First-principles data

compound & case & theory & remark & ΔEB(O 1s, initial state) with respect to the pristine-film O average [eV] & O 1s binding energy shift in the initial-state approximation, relative to the same atom without the defect [eV] \\
\hline
a-In–Ga–Zn–O with cation ratio In:Ga:Zn = 2:1:2 & O atom (bonded to 2 In and 1 Ga; 3.25 Å from the defect) at an O vacancy with one H 3.5 Å away (charge -1; as H on metal; the missing O was bonded to 1 In, 1 Ga and 1 Zn; the metals nearest to the vacant site are Zn at 1.7 Å, In at 1.9 Å, In at 2.4 Å, Zn at 3.3 Å and In at 3.4 Å) & r2SCAN & not checked against measurements; a learned potential made the glass; it may ionize in a larger cell; metals trap two of the electrons, and in HSE06 such forms are almost never as stable as charge +1; without the cell's charged background, about 0.2 eV higher per unit of positive charge; with the core hole its sign may differ & -0.42 & -0.02 \\
a-InGaO (In:Ga = 1:1) & O atom (bonded to 1 In and 2 Ga; 2.24 Å from the defect) at an O vacancy (charge +2; the missing O was bonded to 3 In and 1 Ga; nearest metals In at 2.4 Å, In at 2.5 Å, Ga at 2.7 Å, In at 2.7 Å and Ga at 3.2 Å) & r2SCAN & not checked against measurements; a learned potential made the glass; the structure isn't a minimum in HSE06; without the cell's charged background, about 0.2 eV higher per unit of positive charge; with the core hole its sign may differ & 0.59 & 0.15 \\
a-In–Ga–Zn–O with cation ratio In:Ga:Zn = 5:1:6 & O atom (bonded to 2 In and 2 Zn; to 2 In and 1 Zn without the defect; 2.75 Å from the defect) at an O vacancy holding one H (charge -1; as H on metal; the missing O was bonded to 2 In and 2 Zn; nearest metals Zn at 2.0 Å, In at 2.0 Å, Zn at 2.2 Å, In at 2.4 Å and Zn at 3.1 Å) & r2SCAN & not checked against measurements; a learned potential made the glass; it may ionize in a larger cell; metals trap two of the electrons, and in HSE06 such forms are almost never as stable as charge +1; without the cell's charged background, about 0.2 eV higher per unit of positive charge; with the core hole its sign may differ & -0.40 & -0.04 \\
amorphous Ga-Zn oxide (Ga:Zn = 1:1) & O atom (bonded to 1 Ga and 2 Zn; 2.93 Å from the defect) at an O vacancy holding one H (charge -1; as H on metal; the missing O was bonded to 2 Ga and 1 Zn; nearest metals Zn at 1.7 Å, Ga at 1.9 Å, Zn at 2.5 Å, Zn at 3.0 Å and Ga at 3.1 Å) & r2SCAN & not checked against measurements; a learned potential made the glass; metals trap two of the electrons; includes a lasting rearrangement of the glass; without the cell's charged background, about 0.2 eV higher per unit of positive charge; with the core hole its sign may differ & -0.40 & -0.07 \\